Zr4CuPd3Al4 (P2/m) was studied in r²SCAN, where its density of states within about 0.4 eV of the Fermi level equals 0.654 states/eV per atom, its spin polarisation near the Fermi level equals 13.26 %, its highest zone-centre vibration of the computed cell equals 430.5 cm⁻¹ and its largest spin moment on one atom equals 0.678 μB.
InGa2P3 (I-4m2) was studied in GAM (remark: without LO-TO splitting), where its top optical phonon equals 355 cm⁻¹.
Within GGA-PBEsol, rhombohedral AuIrS2 (R-3m) is found to have an elastic Debye temperature of 248.7 K.
tetragonal Mg2CdZnO4 (P-4m2) (uniaxial [001] strain of -0.5%) was studied in r2SCAN+D3(BJ)-ATM, where its mean electronic relative permittivity equals 3.692 and its long-wavelength refractive index (mean over directions) equals 1.922.